KNa4I5 (potassium sodium iodide) in I4/mmm, (100) face, slab thickness = 9.3 Å by GGA-PBEsol => surface energy γ 0.2 J/m^2
BaCuGe3 (barium copper germanide) in I4mm, (100) face, slab thickness = 6.8 Å by HSE (remark: doubtful: it includes the strain energy of another functional's geometry) => surface energy γ 0.7 J/m^2
LaBaS2F(100) surface in P4/nmm, slab thickness = 8.3 Å by PBEsol+D3(BJ) => surface energy γ 1.0 J/m^2
CaPtGa2 in Cmcm, (001) surface, 3.5 Å film by HSE (remark: doubtful: it includes the strain energy of another functional's geometry) => surface energy γ 1.1 J/m^2